Simulation summary

a-InGaZnO<sub>4</sub> (cooling rate 3 K/ps), O atom (bonded to 3 Ga; 2.87 Å from the defect) at an O vacancy holding one H (charge -1; as H on metal; the missing O was bonded to 1 In and 2 Ga; nearest metals Ga at 1.6 Å, In at 1.6 Å, Ga at 2.2 Å, In at 3.1 Å and Ga at 3.6 Å)
functional: r²SCAN
remark: such values missed their lab check; a learned potential made the glass; metals trap two of the electrons, and in HSE06 such forms are almost never as stable as charge +1
quadrupole coupling C_Q of ¹⁷O: 5.91 MHz
field-gradient asymmetry η: 0.45